Crystal	Case	Functional	Remark	s-like net spin within the atom's PAW radius [electrons]	Atomic p spin population (PAW sphere) [electrons]	nd↑ − nd↓ in the atom's PAW sphere [electrons]
InGaZnO4 quenched into the amorphous state at 3 K ps⁻¹	Ga atom (neighbours O at 1.81, 1.83, 1.86 and 1.89 Å; nearest metal Zn at 2.68 Å; 3.72 Å from the defect) at an O vacancy (charge +1; the missing O was bonded to 2 Ga and 1 Zn; nearest metals Ga at 1.8 Å, Zn at 2.0 Å, Ga at 2.6 Å, Ga at 3.0 Å and Zn at 3.5 Å)	r2SCAN	a learned potential made the glass; this form is never the stable one in HSE06	0.003	0.002	0.001